{"compound": "trigonal Pb4Nb2O9", "space_group": "P-3m1, trigonal", "method": "PBE", "hole effective mass (harmonic mean over directions) [m_0]": 1.530}
{"compound": "tetragonal In2Fe2CSe", "space_group": "P4mm, tetragonal", "system": "-1.6% biaxial strain in the (001) plane", "method": "PBEsol", "lattice constant a [Å]": 3.514, "c lattice constant [Å]": 8.284, "mass density [g/cm^3]": 7.019, "average distance from each atom to its closest neighbor [Å]": 2.322, "shortest center-to-vertex distance in the In coordination polyhedron [Å]": 2.817, "maximum first-shell In–neighbour separation r_max [Å]": 3.736}
{"compound": "trigonal ordered Ga0.75Al0.25N", "space_group": "P3m1, trigonal", "method": "PBEsol", "average electron effective mass [m_0]": 0.20}
{"compound": "RbCd4P3", "space_group": "R-3m", "method": "PET-OMat-S (machine-learned potential)", "V/N [Å3/atom]": 26.1}